Q: What does DFT (r2SCAN) give for an O atom (bonded to 1 In and 2 Ga; 3.16 Å from the defect) at an O vacancy (charge 0; the missing O was bonded to 2 Ga and 2 Zn; nearest metals Ga at 1.5 Å, Zn at 1.8 Å, Zn at 1.9 Å, Ga at 2.4 Å and Zn at 3.5 Å) in amorphous InGaZnO4 quenched at 3 K/ps (remark: such values missed their lab check; a learned potential made the glass; the sign means little, as η is near 1)?
A: The ¹⁷O C_Q is 4.60 MHz and the EFG asymmetry parameter η is 0.99.